First-principles data

At the PBE0-D3(BJ) level, gaseous YCl3(SMe2) shows a shortest centre–ligand Y–Cl bond length of 2.455 angstrom, a longest Y–Cl coordination distance at the Y center of 2.467 angstrom, a distance from the central Y to the ligand S atom of 2.784 angstrom, an IAO charge on the central Y of 1.14 e and a net Bader charge on the Y center of 2.11 e. According to LDA, Sc-doped t-Hf$_{0.5}$Zr$_{0.5}$O$_2$ (P42/nmc) with 6.25% cation substitution, 1.56% charge-compensating and 1.56% uncompensated O vacancies per O site (fully relaxed, single Hf$_{15}$Zr$_{15}$Sc$_2$O$_{62}$ SQS) (remark: the same calculation in r2SCAN+rVV10 missed its lab check; linear only in small fields) has a mean static dielectric constant at fixed strain of 47.9, a lowest principal clamped static permittivity ε^S of 20.9, an intermediate principal static dielectric constant at constant strain of 55.9 and a largest principal static ε$_r$ at constant strain of 66.9. At the LDA level, wurtzite AlN with Be on 16.7% of the cation sites and Si on 16.7% of the cation sites (stress-free, one quasi-random Al32Be8Si8N48 cell) shows a √(C$_{33}$^D/ρ) of 11.04 km/s. According to HSE, Pt on Si's site in diamond cubic Si [Fd-3m] (net spin 0 μB at charge 0 and 1 μB at charge -1) (remark: the spin is unsure) has a mass-weighted displacement ΔQ between charge states 0 and -1 of 2.49 amu^½ Å and a largest atomic displacement between the 0 and -1 charge states of 0.15 angstrom. At the r2SCAN+rVV10 level, a C atom (in C2H5Zn; bonded to 3 H and C) of reacted ZnEt2 (split into C2H5Zn (on Al) and C2H5 (on Al)) on adsorbate-free Al (111) facet (adsorbed at a surface density of 0.91 × 10¹⁴ per cm²) (remark: other products may be lower) shows a minimum C–H bond length of 1.09 angstrom, a maximum C–H bond length of 1.10 angstrom, a bonded C–C distance of 1.53 angstrom and a z − z(top heavy atom of the adsorbate-free surface) of 4.1 angstrom. According to r2SCAN+rVV10 on rev-vdW-DF2 geometries, an ordered monolayer of the alcohol C10H5F17O (R-OH → RO* + H*, R = 1H,1H,2H,2H-perfluorodecyl, H* on a surface anion) on bare monoclinic WO3(001) (remark: this kind of calculation missed its lab check; at one density or more, protons moved, so the layer isn't quite the equation's product) has a grafting density that minimizes the energy per molecule (candidates 1.84 and 3.69) of 1.84 molecules/nm². At the r²SCAN level, the Σ3 (552)//(112) asymmetric tilt boundary about [1$\bar{1}$0] in body-centered cubic molybdenum shows a closest Mo-Mo approach of 2.45 angstrom. According to DD-PBE0 on HSE06 geometries, La$_\text{Zr}$ in HfZrO$_4$ (HZO) [#7] (polar orthorhombic phase, Hf and Zr in alternate (001) planes, charge +2, spin 3/2, about C1 symmetry, nucleus: O with 2 Hf at 2.08 to 2.09 Å, 1 O at 2.29 Å and 1 La at 2.43 Å, 4.4 Å from the atom with the most spin) (remark: a lower, rearranged state exists; the ground state is unsure; the defect's images may have set the spin's place) has a Fermi contact hyperfine coupling a$_{iso}$ of ¹⁷O of -16.5 MHz, an anisotropic ¹⁷O hyperfine coupling constant b (A∥ = a + 2b) of -19.9 MHz, a ¹⁷O C$_Q$ of -5.86 MHz and a ∫(ρ↑ − ρ↓) dV over the atom's Voronoi cell of 0.373 electrons. According to optB88-vdW//rev-vdW-DF2, the reaction RuCp2(g) + CH3OH(g) → Ru(s) + 2 CpH(g) + HCHO(g) (remark: this method missed its lab check, putting depositions too far uphill) has an electronic energy change of the reaction, ΔE of 1.08 eV, a reaction free energy at 200 °C with each gas at 1 bar of 0.04 eV, a reaction free energy at 300 °C with each gas at 1 bar of -0.14 eV and a reaction free energy at 400 °C with each gas at 1 bar of -0.32 eV. According to r²SCAN, the Na$_\text{i}$–C$_\text{Si}$ pair in low quartz (silica) (charge +1, C1 symmetry, local vibrational mode: the 3rd highest of 5, in a phonon gap) (remark: its lab check passed, but had no case like this) has a harmonic wavenumber ν̃ of 954 cm-1, a harmonic frequency with ¹³C substituted for ¹²C at the defect C atom of 941 cm-1 and an ω$_{harm}$ (¹⁶O→¹⁸O, one O at 1.36 Å from defect C) of 943 cm-1. According to r²SCAN, a Ga atom (with a share of the trapped electrons; neighbours O at 1.97, 1.98, 1.99 and 2.05 Å; nearest metal Ga at 2.64 Å; 1.64 Å from the defect) at an O vacancy (charge 0; the missing O was bonded to 3 Ga; nearest metals Ga at 1.6 Å, Ga at 1.6 Å, Ga at 2.3 Å, Ga at 3.3 Å and Ga at 3.7 Å) in a-GaZnO (Ga:Zn = 5:1) (remark: such values missed their lab check; a learned potential made the glass) has a ⁷¹Ga QCC (C_Q) of 19.0 MHz and an EFG asymmetry parameter η of 0.58. According to optB88-vdW//rev-vdW-DF2, the reaction cyclo[CH2CHCHCHCHCH]* → C6H6* + H* on N/Ti-terminated TiN(100) (remark: the same calculation in rev-vdW-DF2 missed its lab check) has an intrinsic activation energy of the surface step, from the adsorbed reactant of 0.67 eV. According to PBEsol on HSE06 geometries, the F$_\text{i}$–F$_\text{C}$ pair in 4H-silicon carbide (4H polytype, charge +1, spin 1/2, on the quasi-cubic site of C, about C1 symmetry, nucleus: Si with 1 F at 1.80 Å and 3 C at 1.83 to 1.85 Å, 3.63 Å from the atom with the most spin) (remark: probably depends on the cell's size; the isotropic part lacks core polarization) has an isotropic hyperfine interaction with the ²⁹Si nucleus of -29.2 MHz and a b(²⁹Si) (A∥ = a + 2b) of -16.6 MHz. According to HISS, extra H atom at an interstitial site near the amorphous Al$_2$O$_3$/amorphous InGa$_3$Zn$_2$O$_8$ interface (1.4 Å from interface 2 in a-InGa$_3$Zn$_2$O$_8$, bonded to 1 O for q = +1 and to 2 Ga for q = -1) (remark: one site in one model; one charge is only metastable; the same calculation in HSE06 missed its lab check) has a +1/0 CTL referenced to the VBM of amorphous InGa$_3$Zn$_2$O$_8$ of 5.94 eV. According to PBE0-D3(BJ)//ωB97X-D3(BJ), the gas-phase reaction e + Fe(CO)$_4$(NH$_3$) → NH$_3$⁺ + Fe(CO)$_4$ + 2e (remark: not checked against measurements; the double hybrid and the other functionals disagree; a ground state's spin is unsure) has an E$_{th}$ (thermochemical, 0 K) of 10.93 eV. At the r2SCAN+rVV10+SOC level, vanadium on B's site in free-standing monolayer h-BN (remark: such values missed their lab check) shows a charge-state transition level (0/+1) referenced to the VBM of 0.73 eV, a vacuum-aligned ε(+1/0) of -5.31 eV, a charge-state transition level (−1/0) referenced to the VBM of 3.74 eV and a vacuum-aligned ε(0/-1) of -2.30 eV.